Calculated properties

- Re₅RuN₂ in Pmm2, orthorhombic: the RPA on formation and cohesion (on r2SCAN's orbitals) formation energy E_f at the RPA level -0.01 eV atom⁻¹, RPA atomization energy per atom 6.94 eV atom⁻¹